Computed values

Crystal  Symmetry  measured  Method  Remark  ΔE$_{f}$ [eV atom⁻¹]
ScLuAl$_{2}$O$_{6}$  I-42m, No. 121  -  SevenNet-l3i5+D3(BJ) (machine-learned potential)  -  -3.29
GePb4C  Cm  -  PBEsol  -  0.61
TaPtSe$_{4}$  P2/m, No. 10  -  AM05  doubtful: it includes the strain energy of another functional's geometry  -0.45
ThRu$_{2}$Sn$_{2}$  I4/mmm, No. 139  -  AM05  -  -0.30
BaCoNiAs$_{2}$  I-4m2, No. 119  -  PBEsol  -  -0.64
Eu$_{2}$Nd$_{3}$Ni$_{2}$  C2/c, No. 15  -  PBE+U  -  -0.13
CoNiSi$_{4}$  R-3m, No. 166  -  PBE  doubtful: it includes the strain energy of another functional's geometry  -0.43
ordered ZnSe$_{0.4}$Te$_{0.6}$  Cm, No. 8  -  PBE  -  -0.55
NbWS$_{3}$Se  P3m1, No. 156  -  optB88-vdW  doubtful: it includes the strain energy of another functional's geometry  -0.99
NaLi$_{2}$CuHfSe$_{4}$  P-42m, No. 111  -  PET-OMat-S (machine-learned potential)  -  -1.07
ordered K$_{0.25}$Li$_{0.75}$H$_{2}$N  I-4, No. 82  -  PET-OMAD-S (machine-learned potential)  -  -0.53
Mg$_{2}$TlIn  F-43m, No. 216  -  PET-OMat-S (machine-learned potential)  -  0.03
PdCoGe  P6$_{3}$/mmc, No. 194  -  MACE-MPA-0 (machine-learned potential)  not the ground state  -0.12
SnMoS$_{4}$  P-6m2, No. 187  -  PET-MAD-S 1.6+D3(BJ) (machine-learned potential)  -  -0.59
SrMnO$_{3}$  I4/mcm, No. 140  -  PBE  doubtful: it includes the strain energy of another functional's geometry  -2.26
TiP  P63/mmc  formation enthalpy = -283 kJ/mol (hexagonal, 298 K)  MACE-MPA-0 (machine-learned potential)  -  -1.18
Mo$_{6}$Cu$_{7}$  R-3m, No. 166  -  PBEsol  -  0.18
Na2Ga  I4/mcm  -  MACE-MPA-0 (machine-learned potential)  -  -0.05
low quartz (SiO$_{2}$)  -  formation enthalpy = -910.9 kJ/mol (low quartz (α-quartz), 298 K)  WC  doubtful: it includes the strain energy of another functional's geometry  -2.77
La3Fe5TiO14  P321  -  PBE+U  -  -2.67
ScGa$_{2}$N$_{3}$  P3m1, No. 156  -  r2SCAN  doubtful: it includes the strain energy of another functional's geometry  -0.96
HfZr2TiN4  Pmm2  -  rSCAN  doubtful: it includes the strain energy of another functional's geometry  -1.97
Zn2MgBr6  P-3m1  -  PBE  -  -0.91
Ca$_{3}$BN$_{3}$  P4/mmm, No. 123  -  PET-OMat-S (machine-learned potential)  -  -1.14
β-Sn$_{3}$N$_{4}$  -  -  PBEsol+D3(BJ)  doubtful: it includes the strain energy of another functional's geometry  0.13
WMo3O8  Pmm2  -  LDA  doubtful: it includes the strain energy of another functional's geometry  -2.29
ZnSiN$_{2}$  R3m, No. 160  -  PBEsol  -  -0.60
GeWO$_{5}$  Pmm2, No. 25  -  PBE  doubtful: it includes the strain energy of another functional's geometry  -1.71
Sn$_{4}$C$_{3}$Ge  Amm2, No. 38  -  PBE  -  0.80
Sc$_{5}$Al$_{2}$Sb$_{7}$  C2/m, No. 12  -  PBE  -  -0.61
Pb$_{2}$OS  P-4m2, No. 115  -  LDA  -  -0.56
CoAgCu$_{2}$  P2, No. 3  -  MACE-MPA-0 (machine-learned potential)  -  0.25